aqueous [Ta(C3H2O4)(C3H3O4)(OH)2(H2O)], distorted octahedral, singlet, ligand bound by 3 carboxyl O, protonated at carboxyl O; ligand, in any protonation state: malonate / B3LYP-D4/C-PCM with no outer waters / d_min(Ta–O_carboxyl) 1.999 Å / largest distance from Ta to a coordinated carboxyl O atom 2.026 Å / d(Ta–OH) 1.885 Å / length of the Ta–O(aqua) bond 2.269 Å
aqueous [Ta(C7H3NO4)(OH)3(H2O)], pentagonal bipyramidal, singlet, ligand bound by 2 carboxyl O and 1 ring N; ligand, in any protonation state: dipicolinate / B3LYP-D4/C-PCM with no outer waters / d_min(Ta–O_carboxyl) 2.096 Å / largest distance from Ta to a coordinated carboxyl O atom 2.173 Å / bond length d(Ta–N) to the ligand's ring donor atom 2.265 Å / minimum tantalum–oxygen bond length to an OH ligand 1.935 Å / Ta–OH bond length (max) 1.959 Å / length of the Ta–O(aqua) bond 2.229 Å